DFT results

crystal; space group; system; method; result
In₃AlN₂As₂; P3m1; -; PBEsol+D3(BJ); mean atomic volume 19.5 Å3/atom
Fe2InSi; P4/mmm; no spin; TM; "DOS near E_F (about ±0.4 eV) 1.134 states/eV per atom; relative energy vs. the run started from ferromagnetic order 13.94 meV per Fe atom"
full-Heusler HfNi2Sn; Fm-3m; -; DFT-HSE06; bulk elastic modulus 167 GPa
Sc5Co4Sn; P4/mmm; -; DFT-PBEsol; "lattice parameter a 3.066 angstrom; lattice parameter c 17.06 angstrom; ρ 5.998 g/cm³; mean nearest-neighbour (NN) spacing 2.701 angstrom"
InAl₅As₃P₃; P3m1; under uniaxial strain of -1.5% in the [112̄0] direction; SevenNet-l3i5 (machine-learned potential); mean atomic volume 22.8 Å3/atom
Gd₂Ag₂In; P4/mbm; -; DFT-PBEsol; bulk elastic modulus 71 GPa
LuAlH₆; R3̄m; -; DFT-PBEsol; conduction-band effective mass 0.26 m_e
C₁₀H₁₀Br₂N₂Pd; C2/m; -3% biaxial strain parallel to (100); sX-LDA; theoretical band-gap energy 3.23 eV
TaPt₃Se₈; C2/m; at p = 6 GPa; rVV10; mean atomic volume 20.6 Å3/atom
NbWGe; P4/nmm; -; PET-OMat-S (machine-learned potential); lowest optical phonon frequency at Γ (imaginary shown as negative) 93.10 1/cm
TaAg₂Al₂Ge; I4/mmm; -; WC; DOS near E_F (about ±0.4 eV) 0.376 states/eV per atom
Pb₄GeS₂Se₃; R3̄m; -1.5% biaxial strain parallel to (112̄0); DFT-r2SCAN; mean atomic volume 26.3 Å3/atom